DFT results

Crystal  Symmetry  System  observed  Theory  Remark  Result
beta-MnB  -  (001) slab, slab thickness = 4.1 Å  -  PBE  doubtful  total magnetic moment per atom 0.49 μ_B/atom
alpha-SnS  Pnma  sheet, 1 layer  SnS (Pnma): electron affinity 3.65 eV (single crystal, 300 K, XPS and IPES)  optB88-vdW  doubtful  conduction band minimum below the vacuum level 3.70 eV
In₂GaS₃  -  nanosheet  -  PBE0@PBE  doubtful  IP 7.09 eV
tetrataenite (NiFe)  -  (110) slab, slab thickness = 3.5 Å  -  PBEsol  -  electron work function 4.67 eV
scheelite SrWO₄  I4₁/a  Wᵢ[0], 24-atom simulation cell  -  HSE06@PBE  -  computed largest gap near EF 2.738 eV; computed HOMO-LUMO gap 2.176 eV
GeSiCSn  P3m1  (11-20) slab, slab thickness = 7.4 Å  -  PBEsol  -  conduction band minimum below the vacuum level 4.34 eV
ordered Si₀.₅Ge₀.₅O₂  C222₁  -  -  PBEsol  -  formation enthalpy -2.18 eV per atom
BiSbSTe₂  R3m  nanosheet, thickness 1 layer  -  PET-OMAD-S+D3(BJ) (machine-learned potential)  -  energy of cleavage 0.69 J/m^2
SiC  C2/m  (100) slab, slab thickness = 5.0 Å  SiC (phase not stated): work function 3.5 eV (thermionic emission)  LDA  doubtful  electron work function 4.73 eV
Hf2Zr4TiNbO16  Imm2  -  -  PBEsol  -  mean Nb–neighbor distance (6 nearest neighbors) 2.016 Å
PbSi₅C₆  P3m1  -  -  GFN1-xTB (tight binding)  -  computed largest gap near EF 1.587 eV; computed HOMO-LUMO gap 1.587 eV
ZnSe  -  (110) slab, slab thickness = 6.0 Å  surface energy 0.6 J/m² ((110) face, fracture energy, fracture experiments)  TPSS  doubtful: it includes the strain energy of another functional's geometry  specific surface energy 0.33 J/m^2
rock-salt NbC  Fm-3m  (001) slab, slab thickness = 6.7 Å  NbC (Fm-3m): mean surface energy 2.35 J/m²  PBEsol  -  specific surface energy 1.71 J/m^2
Sc₂O₃  R-3c  (0001) slab, slab thickness = 9.4 Å  -  revPBE  -  IP 7.88 eV
Mg₂Cd₂SnSiO₈  Imm2  -  -  PBEsol  -  theoretical density 5.574 g/cm^3; average nearest-neighbor distance ⟨dNN⟩ 1.905 Å; unit-cell parameter a 6.041 Å; unit cell dimension b 6.253 Å; c 8.646 Å; mean Mg–neighbor distance (6 nearest neighbors) 2.153 Å
CdZn₅S₄TeSe  Cm  -  -  PBEsol  doubtful  orientationally averaged effective hole mass (harmonic average) 0.299 m_e